Computed values

BaSrCd4In2Ga2 (space group Amm2)
functional: HSE06
density of states within about 0.2 eV of the Fermi energy: 0.353 states/eV per atom
Voigt–Reuss–Hill shear modulus: 24.73 GPa
VRH Young's modulus: 62.21 GPa
Poisson's ratio (Hill): 0.258
polycrystalline longitudinal elastic wave velocity vl: 3.411 km/s
vt (polycrystal): 1.949 km/s

1T-platinum diselenide (space group P-3m1)
functional: HSE12
remark: doubtful
calculated band gap: 0.33 eV
lab value: PtSe2 (1T, P-3m1): band gap = 0.62 eV (film, bilayer, scanning tunneling spectroscopy)

ScNiCoIn (space group F-43m)
functional: GAM
volume per atom: 15.9 Å³ per atom

Se5S3 (space group P1)
functional: LDA
remark: doubtful: it relaxed to a cell whose proportions differ from the given one's by over 8%
bulk modulus B0: 20 GPa

CsCl-type CoSi (space group Pm-3m), +6.75% shear strain between [001] and [110]
functional: LDA
net magnetization: 0.09 μB per atom

LiSnNO (space group R3m)
functional: RPA@r2SCAN
formation energy per atom: -1.01 eV per atom

SrCa3O4 (space group Pm-3m), +2% biaxial strain in the (001) plane
functional: r2SCAN
lowest zone-centre optic mode frequency (negative when imaginary): 139.7 cm⁻¹
average high-frequency dielectric constant: 3.517
static refractive index n(0) averaged over directions: 1.875
birefringence Δn (ne − no): 0.006

CaAlGa3O7 (space group P1), -1% uniaxial strain along [010]
functional: HSE06
calculated minimum vertical band gap: 4.766 eV
E(ε) − E(0): 0.336 meV atom⁻¹
uniaxial stress σ (positive in tension): -0.863 GPa